Simulation summary

clean c-TaN(100) with a distorted structure, surface Ta atom (bonded to 5 N, and to Cl of the adsorbate; 0.7 Å below the adsorbate-free surface's top heavy atom; one of 2 alike) beside intact adsorbed ZrCl4, surface coverage 0.65 nm⁻²
functional: r2SCAN on r2SCAN+rVV10 geometries
remark: the thin slab distorts; the surface is metastable, as it has a lower form
net Bader charge of the tantalum atom in the ground state: 1.92 e
final-state Bader charge of Ta, including the core-hole charge: 1.43 e

an extra Ta atom in amorphous Ni50Ta50, relaxed from the largest voids, mean over sites
functional: r²SCAN
remark: a learned potential made the glass
net atomic charge of Ta from Bader analysis, saddle point of the easiest hop: 0.67 e
atoms-in-molecules (AIM) volume of Ta at the saddle of the easiest diffusion jump: 15.7 Å^3
m_Ta at the transition state (TS) of the lowest-barrier hop: 0 Bohr magnetons
first-neighbor distance of Ta at the saddle of the hop with the lowest activation energy: 2.43 Å

bare Ta(110), surface Ta atom (bonded to 10 Ta, and to 2 C of the adsorbate; level with the adsorbate-free surface's top heavy atom) beside reacted C2H4 (split into C2H2 (on Ta) and 2 × H (on Ta)), coverage 0.81 per nm²
functional: r2SCAN on r2SCAN+rVV10 geometries
remark: other products may be lower
net Bader charge of the tantalum atom in the ground state: 0.44 e
final-state Bader charge of Ta, including the core-hole charge: -0.29 e

amorphous InGaZnO$_{4}$ with 6.9 OH groups/nm², Ta atom (in C8H20N2OTa; bonded to 2 N and O, and to 3 O of the surface) of the adsorbed product of the step O-Ta(NtBu)(NEt2)2* + H2O → O-Ta(NtBu)(NEt2)(OH)* + HNEt2 (earlier: Ta(NtBu)(NEt2)3 binds at O-H and loses NEt2 as HNEt2), surface coverage 0.86 nm⁻²
functional: r2SCAN on r2SCAN+rVV10 geometries
remark: one small patch, and a learned potential made the glass; the surface is metastable, as it has a lower form; the product may have lower forms
net Bader charge of the tantalum atom in the ground state: 2.60 e
final-state Bader charge of Ta, including the core-hole charge: 2.42 e
Bader electron gain ΔN of the adsorbate in response to core ionization (overestimates the transferred charge): 0.34

clean AlN(10$\bar{1}$0) slab, Ta atom (in C8H24N4Ta; bonded to 4 N, and to N of the surface) of reacted Ta(NMe2)5 (split into C8H24N4Ta (on Al and N) and C2H6N (on Al)), surface coverage 0.59 nm⁻²
functional: r2SCAN on r2SCAN+rVV10 geometries
remark: other products may be lower
net Bader charge of the tantalum atom in the ground state: 2.53 e

orthorhombic TiSi$_{2}$ [Fddd], migration of the tantalum interstitial, cell setting with a < b < c
functional: r²SCAN
Q$_{Bader}$(Ta), lowest-energy state: 0.90 e
minimum Ta-Ti distance in the ground state: 3.18 Å